Calculated properties

| crystal | symmetry | case | functional | remark | result |
|---|---|---|---|---|---|
| an O vacancy near the interface of amorphous SiO2 on monolayer MoS2 | - | 8.0 Å into the amorphous SiO2 from interface 1, total charge 0, reaction: Si-Si + H2O → Si-OH + H-Si | r²SCAN+rVV10 | one path at one site in one model; may include a change elsewhere in the stack; not checked against measurements | forward barrier 0.90 eV; reverse barrier 2.99 eV; reaction energy (final less initial state) -2.09 eV |
| bromellite (BeO) | - | migration of the Mg<sub>Be</sub>–V<sub>Be</sub> pair, path: the lowest for long-range travel within one plane, charge -2 | DFT-HSE06 | a rival form or path lies close; not checked against measurements | lowest principal value of the saddle's elastic dipole less the ground state's orientation average (positive if it expands the crystal) -6.1 eV; middle principal value of the saddle's elastic dipole less the ground state's orientation average (positive if it expands the crystal) 1.1 eV; highest principal value of the saddle's elastic dipole less the ground state's orientation average (positive if it expands the crystal) 5.4 eV |
| diamond cubic Si | Fd-3m | complex formed by the nitrogen interstitial and the oxygen interstitial, spin state with total moment 0 μB for defect charge +1 and 1 μB for defect charge 0 | DFT-r2SCAN | one charge is never the lowest (negative U); one vibration describes it poorly; such values missed their lab check | Huang Rhys factor (charge +1, from the geometry of charge 0) 15; effective phonon energy (charge +1, along the +1/0 configuration coordinate) 47 meV; effective phonon energy (charge 0, along the +1/0 configuration coordinate) 23 meV |
| amorphous oxide of In and Zn in the atomic ratio 2:1 | - | In atom (neighbours O at 2.04, 2.14, 2.16, 2.16 and 2.17 Å; nearest metal Zn at 3.18 Å), defect-free, melt-quenched sample 6 | HSE06 ΔSCF on r²SCAN geometries | not checked against measurements; a learned potential made the glass | core-level In 3d binding-energy shift (relative to its element's mean in the defect-free film) 0.11 eV |